Calculated properties

## Ta3B4 (Immm), Sn substituting for Ta (7-fold site), 1 in 15
GGA-PBEsol results
density of states within about 0.4 eV of the Fermi level: 0.268 states/eV per atom

## V5RuSi2 (P-4m2, tetragonal)
HISS results
density of states within about 0.4 eV of the Fermi level: 0.353 states/eV per atom

## U2RuC2 (I4/mmm, tetragonal), oxygen incorporated on the carbon sublattice, 1 in 10
GGA-PBEsol results
density of states within about 0.4 eV of the Fermi level: 1.537 states/eV per atom
spin polarisation near the Fermi level: 28.24 %
net spin moment of the cell: 5.644 μB
largest spin moment on one atom: 0.639 μB

## SrCu (P6_3/mmc, hexagonal), zinc incorporated on the copper sublattice (site 2 of 2), 1 in 16
AM05 results
remark: doubtful
density of states within about 0.4 eV of the Fermi level: 0.628 states/eV per atom

## Mg5CuNi2O8 (P4/mmm), neutral Ni vacancy (site 1 of 2), 32-atom cell
r2SCAN meta-GGA results
density of states within about 0.4 eV of the Fermi level: 0.121 states/eV per atom
largest spin moment on one atom: 1.670 μB

## Mo2TaNb3Al2C6 (Pm, monoclinic)
BEEF-vdW results
density of states within about 0.4 eV of the Fermi level: 0.372 states/eV per atom

## PtIn5 (Fmmm), Sn substituting for In (site 2 of 3), 1 in 20
r2SCAN meta-GGA results
density of states within about 0.4 eV of the Fermi level: 0.258 states/eV per atom

## Co3Cu2Al8 (Cmmm), Rh substituting for Co (8-fold site), 1 in 6
HSE06 hybrid DFT results
density of states within about 0.4 eV of the Fermi level: 0.241 states/eV per atom

## In2SnGeTe4 (P2/m, monoclinic)
r²SCAN+SOC results
density of states within about 0.4 eV of the Fermi level: 0.387 states/eV per atom

## TiNb2Cu (P4mm, tetragonal)
rVV10 results
density of states within about 0.4 eV of the Fermi level: 1.036 states/eV per atom

## Ba3Hf2VO9 (P-3m1, trigonal), neutral vanadium self-interstitial, 30-atom cell
GGA-PBEsol results
remark: doubtful
density of states within about 0.4 eV of the Fermi level: 0.241 states/eV per atom

## HfZr3NbS10 (P3m1, trigonal)
TM results
density of states within about 0.4 eV of the Fermi level: 0.218 states/eV per atom